Simulation summary

a vacancy of In beside an adatom of H in free-standing monolayer InSe by DFT-HSE06 (remark: such sites, shapes and spins missed their lab check) => h_H above the outer atomic plane (q = -2) 0.99 Å, Bader charge of the H atom in charge state -2 -0.08 e